Crystal & Space group & Case & Theory & Remark & Result \\
\hline
Cd4Zn6Se3STe6 & Cm & - & r²SCAN & - & average distance d_avg from S to the 4 nearest atoms 2.526 angstrom; average distance d_avg from Se to the 4 nearest atoms 2.605 angstrom \\
Ru5Rh3Pt2 & P3m1 & Cu substituting for Rh (site 3 of 3), 16.7% Cu & HISS & - & DOS near EF (about ±0.4 eV) 0.764 states/eV per atom \\
Ti2TaAl3 & Cmmm & (010) surface, 5.9 Å film & optB88-vdW & doubtful: it includes the strain energy of another functional's geometry & surface energy 1.72 J m-2 \\
MgCdO2 & Pmmn & - & PBEsol & - & min. optical phonon freq. at Γ (imag. as negative) 92.84 cm⁻¹ \\
triclinic Sn4GeSi7 & P1 & - & PBEsol & - & DOS near EF (about ±0.4 eV) 0.109 states/eV per atom \\
CaNiPN & P4/nmm & (100) surface, 5.4 Å film & HSE06 & - & DOS near EF (about ±0.2 eV) 0.253 states/eV per atom \\
CoCrAs2 & Pmn21 & (100) surface, 10.4 Å film & HSE06 & - & magnetic moment 0.98 μ_B/atom \\
Fe2Co3Ge & P-3m1 & - & LDA & - & computed E_gap 0.00 eV \\
HfTa2Ge2 & P4/mbm & (101) surface, 12.5 Å film & r²SCAN & - & mean NN distance 2.632 angstrom; slab thickness between the outermost nuclei 12.01 angstrom; shortest interatomic distance d_min 2.503 angstrom \\
HfTaN2 & P-3m1 & - & OFR2 & - & computed E_gap 0.00 eV \\
(11-20) rhombohedral ordered In0.2Ga0.8As0.4Sb0.6 surface & R3m & 4.3 Å film & LDA & doubtful: it includes the strain energy of another functional's geometry & surface energy 0.53 J m-2 \\
(010) orthorhombic ordered TiTa0.5Nb0.5O4 surface & Immm & 9.9 Å film & SevenNet-0 (machine-learned potential) & - & surface energy 0.95 J m-2 \\
Mg2CoSn & P63/mmc & Sb substituting for Sn, 1 in 8 & mTASK & - & DOS near EF (about ±0.4 eV) 0.504 states/eV per atom \\
(11-20) rhombohedral magnesium carbodiimide surface & R-3m & 9.8 Å film & BLYP & - & electron affinity 1.68 eV \\
tetragonal Ti2PtNi2 & P4/mbm & - & PET-OMat-S (machine-learned potential) & - & K0 182 GPa \\
monoclinic FeNb2S6 & Cm & - & PET-OMat-S+D3(BJ) (machine-learned potential) & - & modulus of rigidity (Hill average) 27.36 GPa; VRH-averaged elastic modulus E 70.39 GPa; maximum phonon frequency at Γ (simulation cell) 410.7 cm⁻¹; polycrystalline Poisson's ratio ν (Hill average) 0.286 \\
cubic NbRhCuIn & F-43m & - & vdW-DF3-opt2 & doubtful: it includes the strain energy of another functional's geometry & E_form -0.21 eV atom⁻¹ \\
tetragonal CaCuO2 & P4/mmm & - & r²SCAN & - & DOS near EF (about ±0.4 eV) 0.180 states/eV per atom; modulus of rigidity (Hill average) 74.98 GPa; VRH-averaged elastic modulus E 190.4 GPa; c11 331.7 GPa; c12 160.1 GPa; c13 36.17 GPa \\
InGa4As3Sb2 & R3m & - & PBEsol & doubtful: it relaxed to a cell whose proportions differ from the given one's by over 8% & DOS near EF (about ±0.4 eV) 0.041 states/eV per atom \\
trigonal ordered In0.25Ga0.75Se0.875S0.125 & P3m1 & Cl substituting for Se (Cl_Se) (site 3 of 7), 1 in 21 & HSE06+D3(BJ) & - & computed widest gap in the density of states around EF 1.269 eV; computed gap between the highest occupied and lowest unoccupied levels 0.000 eV; largest local spin magnetic moment μ_spin 0.072 μB \\
rhombohedral Hf3TiVN5 & R3m & neutral vanadium vacancy (Vac_V), 40-atom cell & r²SCAN & - & DOS near EF (about ±0.4 eV) 0.378 states/eV per atom \\
MgZrZn2 & - & (110)-oriented film, about 9 Å thick, with Li for the outermost Mg & r²SCAN & - & computed E_gap 0.00 eV \\
(100) tetragonal BaLaS2F surface & P4/nmm & 8.3 Å film & PBEsol+D3(BJ) & - & computed E_gap 1.30 eV \\
trigonal Hf3V2Se9Te & P3m1 & neutral Hf-on-vanadium antisite (Hf_V) (next to 3 Se and 3 Te), 45-atom cell, from the pure elements & rVV10 & doubtful & E_form -1.67 eV \\
orthorhombic Mg14AlSn & Amm2 & neutral Al-on-Mg antisite (Al_Mg) (site 2 of 7), 32-atom cell, from the pure elements & PET-OMat-S (machine-learned potential) & - & E_form 0.06 eV \\
(100) tetragonal RhPt2Zn surface & I4/mmm & 3.8 Å film & HSEsol & doubtful: it includes the strain energy of another functional's geometry & surface energy 2.21 J m-2 \\
SnGe3Si & Cm & P substituting for Ge (site 1 of 6), 1 in 18 & HSE06 & doubtful: it includes the strain energy of another functional's geometry & energy of substitution 0.69 eV \\
(0001) hexagonal ordered Si0.5Ge0.5 surface & P-6m2 & 6.4 Å film, hydrogen-capped & HSE06@PBE & - & electron affinity 3.24 eV \\
LaPdAuSn2 & P4/nmm & (100) surface, 4.6 Å film & r2SCAN+SOC & - & DOS near EF (about ±0.2 eV) 0.701 states/eV per atom \\
(010) orthorhombic ordered Cs0.5Li0.5CuBr2 surface & I222 & 12.5 Å film & HSE06 & - & computed lowest direct bandgap 3.978 eV \\
Fe3Pt & P63/mmc & (10-10) surface, 11.2 Å film & PBEsol & - & WF 4.94 eV \\
(001) cubic PdAsS surface & P213 & 11.8 Å film & LDA & - & electron affinity 5.24 eV \\